compound & case & method & specific surface energy [J/m2] & observed \\
\hline
gallium monoarsenide (GaAs) & (110) face, 22.0 Å thick film & PBEsol & 0.69 & surface energy = 0.86 J/m² (zinc-blende, (110) face) \\